DFT results

| Compound | Symmetry | Theory | Result |
|---|---|---|---|
| Ca2SnTe3 | P-3m1 | PBEsol on HSE06 bands with spin–orbit coupling | electron mobility averaged over all directions at room temperature 96.41 cm2/V·s; electron mobility (⊥ c, 300 K) 124.2 cm2/V·s; c-axis component of the electron mobility tensor at room temperature 40.80 cm2/V·s; orientation-averaged mobility of holes at room temperature 84.19 cm2/V·s; mobility of holes parallel to the basal plane at room temperature 75.23 cm2/V·s; hole mobility along the c axis at room temperature 102.1 cm2/V·s |
| Sn4C5 | I4/m | PBEsol | V/N 14.3 Å^3/atom |